Simulation summary

formula & symmetry & method & result \\
\hline
SrGa$_{3}$Si$_{3}$ & No. 223 & r²SCAN & volumetric mass density 3.92 g/cm3; energy above the lowest-energy combination of other phases 233 meV per atom; atomisation energy per atom 3.55 eV per atom; electronic density of states at the Fermi level N(E$_{F}$) 0.24 per eV per atom \\
Pd$_{2}$AgSi & No. 63 & r²SCAN & total magnetic moment per atom 0.0 μ_B/atom \\